Calculated properties

Compound	Symmetry	System	Theory	Result
SrCF	C2/m	(010) surface plane, d_slab = 6.1 Å	r2SCAN	valence band maximum below the vacuum level 4.51 eV
Sr2CuCrO3S	P4/nmm	-	sX-LDA	computed energy band gap 2.57 eV